{"compound": "AgGaP₂S₆", "space_group": "C2", "method": "HSE06+D3", "lattice parameter a [Å]": 6.039, "cell length b [Å]": 10.46, "c [Å]": 6.886, "ρ [g/cm3]": 3.439, "average nearest-neighbor distance [Å]": 2.141, "conventional-cell β [deg]": 106.5}
{"compound": "Sr2LaInTe4", "space_group": "P2/m", "system": "neutral In-on-Te antisite (next to 2 In, 1 La and 3 Sr), 32-atom cell, from the pure elements", "method": "DFT (PBEsol)", "formation energy [eV]": 3.22}
{"compound": "ZrNi₂Si₂", "space_group": "I4/mmm", "method": "SG4", "DOS near E_F (about ±0.4 eV) [states/eV per atom]": 0.608}
{"compound": "YScAuAg", "space_group": "F-43m", "system": "(110) surface, 9.8 Å film", "method": "r2SCAN meta-GGA", "DOS near E_F (about ±0.2 eV) [states/eV per atom]": 0.895}